Computed values

r2SCAN+U+rVV10 predicts that TlMnFe2Cl8 (P1) has an energy above the convex hull of 59 meV atom⁻¹, a mass density of 3.42 g/cm3 and an E$_{form}$ (SOC) of -1.198 eV/atom.
r2SCAN meta-GGA gives CaYMg$_2$ (P4/mmm, No. 123) a real part of the dielectric function at 633 nm of -3.4 and an Im(ε) at 633 nm of 11.
r2SCAN meta-GGA gives Ca$_5$LaIn$_6$ (Cmmm, No. 65) a Ca–In nearest-neighbor distance of 3.29 Å and a La–In nearest-neighbor distance of 3.38 Å.
r2SCAN meta-GGA predicts that Y$_2$PdSn$_6$ (Cmmm, No. 65) has an elastic stiffness C44 of 38.2 GPa, an elastic stiffness C55 of 49.7 GPa and an elastic stiffness C66 of 42.7 GPa.
r2SCAN+U gives Mg$_2$VWO$_6$ (P1, No. 1) a DOS effective mass m$_d$* of the conduction band of 1.7 m₀, an effective DOS N$_c$ (T = 300 K) of 5.4e+19 cm⁻³, a splitting between the lowest CB and the next like-spin CB of 0.48 eV, an energy distance to the bottom of the conduction band of opposite spin of 0.82 eV, a hole effective mass m$_h$* of 2.8 m₀ and a density-of-states mass m$_d$* for holes of 2.9 m₀.
HSE06 hybrid DFT gives In$_2$CrF$_4$ (I4/mmm, No. 139) a calculated bandgap energy of 0.00 eV.
r2SCAN meta-GGA gives Sc$_4$CSe$_3$ (I4/mmm, No. 139) an EFG V$_{zz}$ (C) of -2.76 ×10²¹ V/m² and an EFG asymmetry (C) of 0.00.
r2SCAN meta-GGA predicts that La$_2$Ir$_3$Ga$_5$ (Ibam, No. 72) has an E$_f$ of -0.83 eV/atom.